Computed values

At the a dielectric-dependent hybrid with spin–orbit coupling level, the KSb0.25Nb0.75O3/BiScO3 heterojunction, strained to BaTiO3 (001) (remark: this method failed a lab check: barrier for electrons) shows an electron barrier from the first layer into the second layer of 0.951 eV.
At the HSE06 with spin–orbit coupling level, the Ge/MgS heterojunction, strained to MgS0.6875Se0.3125 (110) (remark: this method failed a lab check: barrier for electrons) shows an electron barrier from the first layer into the second layer of 0.655 eV.
At the a dielectric-dependent hybrid with spin–orbit coupling level, SrTiO3/Ba0.5Sr0.5TiO3 on NdScO3(001) (remark: this method failed a lab check: barrier for electrons) shows an electron barrier from the first layer into the second layer of -0.0870 eV.
According to HSE06 with spin–orbit coupling, the CdS/Hg0.625Zn0.1875Mg0.1875S heterojunction, strained to InP (110) has an electron barrier from the first layer into the second layer of -0.510 eV, a hole barrier from the first layer into the second layer of -0.300 eV, a calculated Eg(first layer) of 2.09 eV and a calculated Eg(second layer) of 1.28 eV.
According to HSE06 with spin–orbit coupling, Si0.90625Sn0.09375/Si on Si0.90625Sn0.09375(001) has an electron barrier from the first layer into the second layer of -0.193 eV, a hole barrier from the first layer into the second layer of 0.152 eV and a calculated Eg(second layer) of 0.811 eV.
According to HSE06 with spin–orbit coupling, the Al0.3125Ga0.6875As0.6875P0.3125/In0.5Al0.5As0.25P0.75 heterojunction, strained to GaAs (001) has an electron barrier from the first layer into the second layer of -0.0845 eV, a hole barrier from the first layer into the second layer of 0.323 eV, a calculated Eg(first layer) of 1.87 eV and a calculated Eg(second layer) of 2.11 eV.
According to HSE06 with spin–orbit coupling, the Ge/AlSb0.25P0.75 heterojunction, strained to GaAs (110) (remark: this method failed a lab check: barrier for electrons) has an electron barrier from the first layer into the second layer of -0.216 eV.
At the HSE06 with spin–orbit coupling level, In0.5Al0.5P/ZnSe on Ge(110) (remark: this method failed a lab check: barrier for electrons) shows an electron barrier from the first layer into the second layer of -0.104 eV.
At the HSE06 with spin–orbit coupling level, the In0.9375Al0.0625As0.875Sb0.125/In0.0625Al0.5Ga0.4375As0.4375Sb0.5625 heterojunction, strained to GaSb (001) shows an electron barrier from the first layer into the second layer of 0.854 eV, a hole barrier from the first layer into the second layer of -0.140 eV, a calculated Eg(first layer) of 0.250 eV and a calculated Eg(second layer) of 0.964 eV.
At the HSE06 with spin–orbit coupling level, the Cd0.4375Hg0.5625Se/Cd0.4375Hg0.5625S heterojunction, strained to CdS0.375Se0.625 (001) shows an electron barrier from the first layer into the second layer of 0.197 eV, a hole barrier from the first layer into the second layer of 0.378 eV, a calculated Eg(first layer) of 0.370 eV and a calculated Eg(second layer) of 0.945 eV.
According to HSE06 with spin–orbit coupling, Al0.25Ga0.75As0.375P0.625/Al0.875Ga0.125As on GaAs(001) has an electron barrier from the first layer into the second layer of -0.00117 eV, a hole barrier from the first layer into the second layer of 0.190 eV, a calculated Eg(first layer) of 1.78 eV and a calculated Eg(second layer) of 1.96 eV.
At the HSE06 with spin–orbit coupling level, the Ga0.8125Al0.1875N/Ga0.25Al0.75N heterojunction, strained to GaN (0001) shows an electron barrier from the first layer into the second layer of 0.694 eV, a calculated Eg(first layer) of 3.57 eV and a calculated Eg(second layer) of 4.54 eV.
At the HSE06 with spin–orbit coupling level, the Al0.1875In0.8125Sb/InSb heterojunction, strained to InSb (110) shows an electron barrier from the first layer into the second layer of -0.143 eV, a hole barrier from the first layer into the second layer of -0.0549 eV, a calculated Eg(first layer) of 0.275 eV and a calculated Eg(second layer) of 0.0771 eV.
According to HSE06 with spin–orbit coupling, the Ga0.875In0.125As/Al0.4375Ga0.5625As0.75P0.25 heterojunction, strained to AlAs0.9375P0.0625 (001) has an electron barrier from the first layer into the second layer of 0.412 eV, a hole barrier from the first layer into the second layer of 0.390 eV, a calculated Eg(first layer) of 1.09 eV and a calculated Eg(second layer) of 1.89 eV.
At the HSE06 with spin–orbit coupling level, the InP0.5625As0.4375/Al0.1875In0.8125P heterojunction, strained to InP (001) shows an electron barrier from the first layer into the second layer of 0.455 eV, a hole barrier from the first layer into the second layer of 0.324 eV, a calculated Eg(first layer) of 0.896 eV and a calculated Eg(second layer) of 1.68 eV.
According to a dielectric-dependent hybrid with spin–orbit coupling, the NaNbO3/Ca0.5Pb0.5Hf0.25Ge0.75O3 heterojunction, strained to LaGaO3 (001) (remark: this method failed a lab check: barrier for electrons) has an electron barrier from the first layer into the second layer of 1.25 eV.